First-principles data

CuInTiS$_{4}$ in No. 74 | r²SCAN with spin–orbit coupling (remark: The undoped crystal's own electrons and holes change the coefficient by 10 μV/K or more up to 10¹⁹ per cm³ at 300 K, up to 10²⁰ at 600 K and up to 10²¹ at 900 K, and the second set's often at heavier doping and lower temperature too. Those values hang on the gap, and on giving electrons and holes the same relaxation time. r2SCAN can close a real gap. HSE06 gives these bands a gap of 0.58 eV) | undoped carriers of each sign (300 K): 5.5e+18 per cm³ | undoped carriers of each sign (600 K): 3.4e+19 per cm³ | undoped carriers of each sign (900 K): 1.1e+20 per cm³
1T-hafnium(IV) telluride in No. 164 | HSE06 with spin–orbit coupling | undoped carriers of each sign (300 K): 2e+20 per cm³ | undoped carriers of each sign (600 K): 2.4e+20 per cm³ | undoped carriers of each sign (900 K): 2.9e+20 per cm³
BiInTe$_{2}$ in No. 160 | HSE06 with spin–orbit coupling | undoped carriers of each sign (300 K): 1.7e+19 per cm³ | undoped carriers of each sign (600 K): 3.4e+19 per cm³ | undoped carriers of each sign (900 K): 6.9e+19 per cm³
SrCuInS3 in P21/m | r²SCAN with spin–orbit coupling (remark: The undoped crystal's own electrons and holes change the coefficient by 10 μV/K or more up to 10¹⁸ per cm³ at 900 K, and the second set's often at heavier doping and lower temperature too. Those values hang on the gap, and on giving electrons and holes the same relaxation time. r2SCAN usually makes a gap too narrow. HSE06 gives these bands a gap of 1.67 eV) | undoped carriers of each sign (600 K): 7.9e+15 per cm³ | undoped carriers of each sign (900 K): 4.1e+17 per cm³
Y3NTe3 in P21/c | HSE06 with spin–orbit coupling | undoped carriers of each sign (900 K): 4e+15 per cm³
Na2ZnGe in Cmcm | r²SCAN with spin–orbit coupling (remark: The undoped crystal's own electrons and holes change the coefficient by 10 μV/K or more up to 10²⁰ per cm³ at 300 K, up to 10²⁰ at 600 K and up to 10²⁰ at 900 K, and the second set's often at heavier doping and lower temperature too. Those values, of which some even have their sign reversed, hang on the overlap, and on giving electrons and holes the same relaxation time. r2SCAN can close a real gap. HSE06 gives these bands no gap) | undoped carriers of each sign (300 K): 8.3e+19 per cm³ | undoped carriers of each sign (600 K): 1.2e+20 per cm³ | undoped carriers of each sign (900 K): 1.7e+20 per cm³
SbAsSe$_{3}$ in No. 11 | r²SCAN with spin–orbit coupling (remark: The undoped crystal's own electrons and holes change the coefficient by 10 μV/K or more up to 10¹⁹ per cm³ at 600 K and up to 10²⁰ at 900 K, and the second set's often at heavier doping and lower temperature too. Those values, of which some even have their sign reversed, hang on the gap, and on giving electrons and holes the same relaxation time. r2SCAN usually makes a gap too narrow. HSE06 gives these bands a gap of 0.54 eV) | undoped carriers of each sign (300 K): 3.7e+16 per cm³ | undoped carriers of each sign (600 K): 3.7e+18 per cm³ | undoped carriers of each sign (900 K): 2.7e+19 per cm³
diindium sulfide in No. 157 | r²SCAN with spin–orbit coupling (remark: The undoped crystal's own electrons and holes change the coefficient by 10 μV/K or more up to 10²⁰ per cm³ at 300 K, up to 10²⁰ at 600 K and up to 10²¹ at 900 K, and the second set's often at heavier doping and lower temperature too. Those values hang on the overlap, and on giving electrons and holes the same relaxation time. r2SCAN can close a real gap. HSE06 gives these bands no gap) | undoped carriers of each sign (300 K): 1.6e+20 per cm³ | undoped carriers of each sign (600 K): 2.2e+20 per cm³ | undoped carriers of each sign (900 K): 3.1e+20 per cm³
Ba$_{2}$Bi$_{2}$O$_{5}$ in No. 123 | HSE06 with spin–orbit coupling | undoped carriers of each sign (300 K): 5.8e+19 per cm³ | undoped carriers of each sign (600 K): 7.9e+19 per cm³ | undoped carriers of each sign (900 K): 1.1e+20 per cm³
BiSbTe$_{3}$ in No. 160 | r²SCAN with spin–orbit coupling (remark: The undoped crystal's own electrons and holes change the coefficient by 10 μV/K or more up to 10¹⁹ per cm³ at 300 K, up to 10²⁰ at 600 K and up to 10²⁰ at 900 K, and the second set's often at heavier doping and lower temperature too. Those values hang on the gap, and on giving electrons and holes the same relaxation time. r2SCAN usually makes a gap too narrow. HSE06 gives these bands a gap of 0.07 eV) | undoped carriers of each sign (300 K): 2.6e+18 per cm³ | undoped carriers of each sign (600 K): 1.7e+19 per cm³ | undoped carriers of each sign (900 K): 4.5e+19 per cm³
Cu$_{3}$PSe$_{3}$S in No. 8 | r²SCAN with spin–orbit coupling (remark: The undoped crystal's own electrons and holes change the coefficient by 10 μV/K or more up to 10¹⁹ per cm³ at 600 K and up to 10²⁰ at 900 K, and the second set's often at heavier doping and lower temperature too. Those values, of which some even have their sign reversed, hang on the gap, and on giving electrons and holes the same relaxation time. r2SCAN usually makes a gap too narrow. HSE06 gives these bands a gap of 1.10 eV) | undoped carriers of each sign (300 K): 4e+15 per cm³ | undoped carriers of each sign (600 K): 9.7e+17 per cm³ | undoped carriers of each sign (900 K): 9.8e+18 per cm³
BaAgAs in No. 194 | r²SCAN with spin–orbit coupling (remark: The undoped crystal's own electrons and holes change the coefficient by 10 μV/K or more up to 10¹⁸ per cm³ at 600 K and up to 10¹⁹ at 900 K, and the second set's often at heavier doping and lower temperature too. Those values hang on the gap, and on giving electrons and holes the same relaxation time. r2SCAN usually makes a gap too narrow. HSE06 gives these bands a gap of 0.65 eV) | undoped carriers of each sign (300 K): 1.5e+15 per cm³ | undoped carriers of each sign (600 K): 4.3e+17 per cm³ | undoped carriers of each sign (900 K): 4.4e+18 per cm³
ScZn3P3 in P63/mmc | HSE06 with spin–orbit coupling | undoped carriers of each sign (600 K): 8.3e+16 per cm³ | undoped carriers of each sign (900 K): 1.7e+18 per cm³
CuNbO3 in P21/c | HSE06 with spin–orbit coupling | undoped carriers of each sign (900 K): 7.6e+15 per cm³
CaCu$_{2}$F$_{8}$ in No. 97 | r²SCAN with spin–orbit coupling (remark: The undoped crystal's own electrons and holes change the coefficient by 10 μV/K or more up to 10¹⁸ per cm³ at 900 K, and the second set's often at heavier doping and lower temperature too. Those values hang on the gap, and on giving electrons and holes the same relaxation time. r2SCAN usually makes a gap too narrow. HSE06 gives these bands a gap of 3.84 eV; The holes are so heavy that they may hop rather than move in bands, which the calculation assumes) | undoped carriers of each sign (900 K): 6.8e+16 per cm³
Ge$_{2}$S$_{3}$ in No. 62 | r²SCAN with spin–orbit coupling (remark: The undoped crystal's own electrons and holes change the coefficient by 10 μV/K or more up to 10¹⁹ per cm³ at 600 K and up to 10¹⁹ at 900 K, and the second set's often at heavier doping and lower temperature too. Those values, of which some even have their sign reversed, hang on the gap, and on giving electrons and holes the same relaxation time. r2SCAN usually makes a gap too narrow. HSE06 gives these bands a gap of 0.99 eV) | undoped carriers of each sign (300 K): 1.3e+15 per cm³ | undoped carriers of each sign (600 K): 7.9e+17 per cm³ | undoped carriers of each sign (900 K): 8.8e+18 per cm³
As$_{2}$TeSe$_{2}$ in No. 160 | r²SCAN with spin–orbit coupling (remark: The undoped crystal's own electrons and holes change the coefficient by 10 μV/K or more up to 10¹⁸ per cm³ at 600 K and up to 10¹⁹ at 900 K, and the second set's often at heavier doping and lower temperature too. Those values, of which some even have their sign reversed, hang on the gap, and on giving electrons and holes the same relaxation time. r2SCAN usually makes a gap too narrow. HSE06 gives these bands a gap of 0.69 eV) | undoped carriers of each sign (300 K): 7.5e+14 per cm³ | undoped carriers of each sign (600 K): 4.2e+17 per cm³ | undoped carriers of each sign (900 K): 5.2e+18 per cm³
MgGeSb$_{2}$ in No. 122 | r²SCAN with spin–orbit coupling (remark: The undoped crystal's own electrons and holes change the coefficient by 10 μV/K or more up to 10¹⁸ per cm³ at 600 K and up to 10¹⁹ at 900 K, and the second set's often at heavier doping and lower temperature too. Those values hang on the gap, and on giving electrons and holes the same relaxation time. r2SCAN usually makes a gap too narrow. HSE06 gives these bands a gap of 0.87 eV) | undoped carriers of each sign (300 K): 4.6e+13 per cm³ | undoped carriers of each sign (600 K): 8.3e+16 per cm³ | undoped carriers of each sign (900 K): 1.6e+18 per cm³
W$_{3}$Te$_{2}$Se$_{4}$ in No. 187 | r²SCAN with spin–orbit coupling (remark: The undoped crystal's own electrons and holes change the coefficient by 10 μV/K or more up to 10¹⁸ per cm³ at 600 K and up to 10¹⁹ at 900 K, and the second set's often at heavier doping and lower temperature too. Those values, of which some even have their sign reversed, hang on the gap, and on giving electrons and holes the same relaxation time. r2SCAN usually makes a gap too narrow. HSE06 gives these bands a gap of 0.77 eV) | undoped carriers of each sign (300 K): 8e+14 per cm³ | undoped carriers of each sign (600 K): 4e+17 per cm³ | undoped carriers of each sign (900 K): 4.6e+18 per cm³
La$_{4}$N$_{2}$Se$_{2}$S in No. 12 | HSE06 with spin–orbit coupling | undoped carriers of each sign (900 K): 6.3e+15 per cm³
Ba6Te2Se3S in C2/m | r²SCAN with spin–orbit coupling | undoped carriers of each sign (900 K): 8e+14 per cm³
ZrSeS in No. 156 | r²SCAN with spin–orbit coupling (remark: The undoped crystal's own electrons and holes change the coefficient by 10 μV/K or more up to 10¹⁹ per cm³ at 900 K, and the second set's often at heavier doping and lower temperature too. Those values hang on the gap, and on giving electrons and holes the same relaxation time. r2SCAN usually makes a gap too narrow. HSE06 gives these bands a gap of 1.19 eV) | undoped carriers of each sign (600 K): 4.9e+16 per cm³ | undoped carriers of each sign (900 K): 1.5e+18 per cm³
inverse perovskite Sr$_{3}$SnO | HSE06 with spin–orbit coupling | undoped carriers of each sign (300 K): 9.3e+17 per cm³ | undoped carriers of each sign (600 K): 4.1e+18 per cm³ | undoped carriers of each sign (900 K): 1.1e+19 per cm³
MgGe$_{2}$Se$_{3}$ in No. 71 | r²SCAN with spin–orbit coupling (remark: The undoped crystal's own electrons and holes change the coefficient by 10 μV/K or more up to 10¹⁹ per cm³ at 900 K, and the second set's often at heavier doping and lower temperature too. Those values hang on the gap, and on giving electrons and holes the same relaxation time. r2SCAN usually makes a gap too narrow. HSE06 gives these bands a gap of 0.88 eV) | undoped carriers of each sign (600 K): 4.8e+16 per cm³ | undoped carriers of each sign (900 K): 1e+18 per cm³